First-principles data

interstitial H in amorphous InGaZnO4 of low density (5.24 g/cm³), charge -1, as a hydroxyl whose O is bonded to Ga at 1.85 Å, In at 2.18 Å, with the next O 1.68 Å from H by r²SCAN (remark: a learned potential made the glass; this method's wavenumbers just missed their lab check) -> harmonic O–H bond-stretching wavenumber 3166 1/cm, bond length d(O-H) 0.992 angstrom, net Bader charge of H 0.64 e